Computed values

a mean-field microkinetic model on r2SCAN+rVV10//rev-vdW-DF2 (worse than guessing on published processes) predicts that thermal atomic layer deposition of ruthenium on Ru(10-15) with (ethylbenzene)(1,3-butadiene)ruthenium (EBBDRu) as the precursor and HCOOH as the co-reactant (doses: 10 Pa for 2 s then 100 Pa for 10 s, with 5 s purges, PhEt: ethylbenzene) (remark: this model missed its lab check; every site acts as a step edge in the model; the precursor already loosens a ligand as it lands; the model has no sink for the precursor's carbon, so any that stays limits growth; near this end, deposition starts late, within 200 more cycles; near this end, the cycles swing, perhaps falsely, and their mean is taken) has a T_low of the atomic layer deposition window, scanned from 50 to 400 °C of 300 °C.
a mean-field microkinetic model on optB88-vdW//rev-vdW-DF2 (worse than guessing on published processes) predicts that three-step thermal Ir ALD (Ir(acac)3 → O3 → H2) on Ir(111) (doses: 10 Pa for 2 s then 100 Pa for 10 s then 100 Pa for 10 s, with 5 s purges, acac: acetylacetonate) (remark: this model missed its lab check; the model has no sink for the precursor's carbon, so any that stays limits growth) has a T_low of the atomic layer deposition window, scanned from 50 to 400 °C of 175 °C.
a mean-field microkinetic model on rev-vdW-DF2 (worse than guessing on published processes) gives thermal atomic layer deposition of rhodium on Rh(111) from Rh(hfac)(CO)2 followed by O2 and then CH3OH (doses: 10 Pa for 2 s then 100 Pa for 10 s then 100 Pa for 10 s, with 5 s purges, hfac: hexafluoroacetylacetonate) (remark: this model missed its lab check; the model has no sink for the precursor's carbon, so any that stays limits growth; rests on which adsorbates are assumed to crowd each other; the precursor may go on decomposing, so the real window may end far lower; the film may be impure) a T_low of the atomic layer deposition window, scanned from 50 to 400 °C of 175 °C.